{"compound": "bare NiSi(010), in the setting Pnma, whose b is the shortest axis", "system": "surface Ni atom (bonded to 3 Si, and to O of the adsorbate; level with the adsorbate-free surface's top heavy atom; one of 2 alike) beside reacted O3 (split into O (on Si) and 2 × O (on Ni and Si)), coverage 0.89 per nm²", "method": "RPBE ΔSCF on r2SCAN+rVV10 geometries", "remark": "its lab check passed, but had no case like this; the thin slab distorts; the surface is metastable, as it has a lower form; other products may be lower", "core-level Ni 2p3/2 binding-energy shift (relative to the substrate's own line) [eV]": -1.16}